Calculated properties

| Compound | Space group | System | Method | Result |
|---|---|---|---|---|
| intermetallic Cu$_4$Zn$_8$Sn | C2/m | Cd substituting for Zn (14-fold site), substitution level 1/16 | HSE06 | mean density of states in a window of roughly ±0.4 eV centred on E$_F$ 0.250 states/eV per atom |
| Hf2ZrNiPd3As4 | Cm | - | r2SCAN+rVV10 | ΔE$_f$ -0.76 eV atom⁻¹ |
| Hf$_2$TiSnTe$_2$S$_6$ | Pm | - | SOGGA | mean density of states in a window of roughly ±0.4 eV centred on E$_F$ 0.242 states/eV per atom |
| hafnium telluride HfTe | P4/nmm | - | rVV10 | mean density of states in a window of roughly ±0.2 eV centred on E$_F$ 0.689 states/eV per atom; ⟨v$_F$⟩ 3.135 10⁵ m/s |